Calculations on the etch step (*Ge)GeCl3 + H(g) → *Ge• + GeHCl3(g) (H• breaking the last Ge-Ge back bond) on Ge(111), with one H on each top Ge atom (1.25 nm² cell) with HSE06-D3(BJ)//r²SCAN+rVV10 with a ωB97M-V cluster correction (remark: not checked against measurements) yield an adsorption energy of the reactant in the initial state, negative when bound of 0.05 eV. With HSE06-D3(BJ)//r²SCAN+rVV10, we obtain for the reaction O-SiH3* + H2Se → O-SiH2(SeH)* + H2 (co-reactant's ligand exchange; following O-H* + SiH3(NiPr2) → O-SiH3* + HNiPr2; the grafted Si is bonded to one O of the surface) on α-cristobalite SiO2(101) with 4.9 single silanols per nm² (1.63 nm² cell) (remark: not checked against measurements) a pre-reaction adsorption energy (negative = energetically favorable) of -0.47 eV, a ΔE from infinitely separated reactants to infinitely separated products of -0.76 eV, an overall reaction energy at the most favourable site found (isolated reactants → isolated products) of -0.83 eV, a ΔE_rxn from separated reactants to products still adsorbed on the surface of -0.87 eV and an energy change on desorption of the product molecule (adsorbed → gas) of 0.11 eV. With r²SCAN+rVV10, we obtain for the reaction CoCp(CO)2 → Co(C5H5)(CO)* + CO (neutral ligand's displacement) on β-Si3N4(0001) bearing 6.0 NH2 groups and 6.0 NH groups per nm² (cell cross-section 1.50 nm² parallel to the surface) (remark: not checked against measurements) a ΔE_ads before reaction (negative if bound) of -0.57 eV, a reaction energy after desorption of the gaseous product, relative to the separated reactants of 0.92 eV, a reaction energy to the adsorbed product state, referenced to the separated reactants, before desorption of 0.62 eV and an energy needed to release the adsorbed product into the gas phase of 0.30 eV. Calculations on the reaction O-H* + AlCl3 → O-AlCl2* + HCl (first ligand exchange) on hydroxylated TiO2 (anatase) (001), 4.7 terminal OH/nm^2 (cell cross-section 1.28 nm² parallel to the surface) with RPBE//r²SCAN+rVV10 (remark: not checked against measurements) yield a ΔE_ads before reaction (negative if bound) of -1.29 eV, a reaction energy after desorption of the gaseous product, relative to the separated reactants of -0.90 eV, a reaction energy to the adsorbed product state, referenced to the separated reactants, before desorption of -0.84 eV and an energy needed to release the adsorbed product into the gas phase of -0.06 eV. Calculations on the ligand transfer F* + AlF(CH3)2 → CH3* + AlF2(CH3), which hands CH3 to a top Li atom (originally bonded to 5 F) on (100) surface of LiF (simulation cell with a 1.18 nm² cross-section parallel to the surface) with ωB97M-V//r²SCAN+rVV10 (remark: not checked against measurements) yield an adsorption energy of the reactant in the initial state, negative when bound of -1.50 eV and a ΔE_r from isolated reactants to desorbed products of 1.59 eV. With r²SCAN+rVV10, we obtain for the reaction O-H* + Si2Cl6 → O-Si(SiCl3)Cl2* + HCl (first ligand exchange; SiCl3 = trichlorosilyl) on OH-covered bixbyite Y2O3(111), bridging OH site density 3.1 per nm² (cell cross-section 1.94 nm² parallel to the surface) (remark: not checked against measurements) a ΔE_ads before reaction (negative if bound) of -2.72 eV and a reaction energy from separated reactants to separated products, best site found of -1.30 eV. Calculations on the ligand transfer F* + Sn(acac)2 → acac* + SnF(acac), which hands acac to a top Al atom (originally bonded to 6 F) on α-AlF3(01-12) at its sixfold site (1.92 nm² cell) with HSE06-D3(BJ)//r²SCAN+rVV10 (remark: not checked against measurements) yield an adsorption energy of the reactant in the initial state, negative when bound of -1.65 eV, a reaction energy to the adsorbed products, referenced to the separated reactants, excluding desorption of -3.70 eV and an E_rxn for the most stable form of the surface found, isolated reactants to isolated products of -1.45 eV. Calculations on the etch step *ZnF2 + HCl(g) → *ZnF2-Cl + H (on 1 O), where Cl is shared with Zn (HCl splitting its H-Cl bond) on wurtzite-structure ZnO(10-10) fluorinated with 11.9 F/nm² (computational cell spanning 1.34 nm² in the surface plane) with r²SCAN+rVV10 (remark: not checked against measurements; the surface is metastable, as it has a lower form) yield an energy of adsorption before reaction (negative = favourable) of -0.39 eV and a reaction energy ΔE_r (product relative to isolated reactants) of -1.11 eV.